When an yttrium–yttrium defect pair (YHf–YHf) in monoclinic hafnium oxide (space group P21/c, #14) is calculated with DFT (r2SCAN), the binding energy Eb (isolated defects minus complex) for Y_Hf^{-} + Y_Hf^{-} → (Y_Hf–Y_Hf)^{2-} is -0.18 eV.
We ran PBE0 on a carbon–potassium defect pair (C_O–K_i) in α-quartz silica (space group P3221, #154) and found that its binding energy Eb (isolated defects minus complex) for C_O^{0} + K_i^{+} → (C_O–K_i)^{+} is 0.22 eV, its binding energy Eb (isolated defects minus complex) for C_O^{-} + K_i^{+} → (C_O–K_i)^{0} is 1.92 eV and its binding energy Eb (isolated defects minus complex) for C_O^{2-} + K_i^{+} → (C_O–K_i)^{-} is 3.41 eV.